Cd1 Mg3 Te4 [P-43m], In replacing Cd (InCd), an ordered alloy by DD-RSH-CAM (remark: a charge may not be stable; this method missed its lab check on levels) -> emission linewidth at room temperature for hole capture by the 0 charge state 0.40 eV